formula & system & method & remark & result \\
\hline
amorphous SiO$_2$ with a methylated surface, used as a model of SiOCH, having 2.8 Si-CH$_3$ and 1.4 OH per square nanometer & reaction O-H* + Hf(MeCp)2Me2 → O-Hf(MeCp)2Me* + CH4 (Hf(MeCp)2Me2 = dimethylbis(methylcyclopentadienyl)hafnium), supercell area 1.45 nm², p$_{gas}$ = 10 Pa & transition-state theory on HSE06-D3(BJ)//r2SCAN+rVV10 & r2SCAN+rVV10 missed its lab check on sticking probabilities; one patch of a glass that a learned potential made; the slab may have a lower form & log10 of the site-normalised net rate (s⁻¹) at 150 °C, parallel reactions not considered 2.6; log10 of the site-normalised net rate (s⁻¹) at 250 °C, parallel reactions not considered 1.6; log10 of the site-normalised net rate (s⁻¹) at 350 °C, parallel reactions not considered 0.9; log10 of the site-normalised net rate (s⁻¹) at 450 °C, parallel reactions not considered 0.5 \\
amorphous InGaZnO$_4$ (a-InGaZnO$_4$) & In atom (bonded to 5 O; to 6 O without the defect; 3.52 Å from the defect) at interstitial H (charge -1; as H on metal; nearest metals Ga at 1.8 Å, In at 1.9 Å, Ga at 2.7 Å, Zn at 3.0 Å and In at 3.1 Å) & LAK on r2SCAN geometries & such values missed their lab check, which had only other elements; a learned potential made the glass; usually not the lowest form at this charge & QCC C_Q for In-115 291 MHz \\
clean Cu(111) & reaction MoO2Cl* → MoO2* + Cl* (further dissociation; following MoO2Cl2 → MoO2Cl* + Cl*; the grafted Mo is bonded to three Cu of the surface), 0.88 nm² supercell & RPBE//r2SCAN+rVV10 & not checked against measurements & activation energy 1.26 eV; reverse barrier 0.24 eV \\
antipolar orthorhombic (Pbca) ZrO$_2$ doped with 6.25 cat.% Ti & epitaxially strained to the (111) plane of the polar phase at -3% biaxial strain, in its own lowest-energy orientation, single Zr$_{30}$Ti$_2$O$_{64}$ SQS & r2SCAN+rVV10 & not checked against measurements & shortest axis of the pseudocubic unit cell 4.974 Å; intermediate pseudo-cubic cell parameter 5.010 Å; pseudocubic long-axis length 5.189 Å \\
In-Zn-O in the amorphous phase (In:Zn at. ratio 2:1) & Zn atom (bonded to 5 O; 3.93 Å from the defect) at interstitial H (charge -1; as H on metal; nearest metals In at 1.9 Å, In at 2.1 Å, In at 3.6 Å, In at 3.7 Å and In at 3.8 Å) & LAK on r2SCAN geometries & such values missed their lab check; a learned potential made the glass; usually not the lowest form at this charge; the sign means little, as η is near 1 & ⁶⁷Zn quadrupolar coupling constant C_Q -10.6 MHz \\
an O vacancy near the interface of Al2O3 on 4H-SiC(0001) & 5.9 Å into the amorphous Al2O3 from interface 1, the Si face, (0001), of 4H-SiC against Al2O3, at a site bonded to 3 Al, Fermi level at the VBM of 4H-SiC, against O2 molecules & r²SCAN & one site in one model; includes a wider rearrangement of the stack; not converged with the cell's size; not checked against measurements & formation energy, charge state +1 4.58 eV; formation energy, charge state 0 5.73 eV \\
CH$_2$CC/Mo(321) & - & r2SCAN+rVV10//rev-vdW-DF2 & the same calculation in rev-vdW-DF2 missed its lab check & formation energy relative to CH$_4$(g) and H$_2$(g) 2.33 eV \\
wurtzite AlN with Mg on 6.25% of the cation sites and compensating vacancies on 2.08% of the N sites & stress-free, one quasi-random Al45Mg3N47 cell & r2SCAN+rVV10 & - & mass per unit volume 3.183 g/cm³; effective polar phonon frequency (⊥ c) 658 cm⁻¹; effective frequency of polar phonons polarised along c 603 cm⁻¹ \\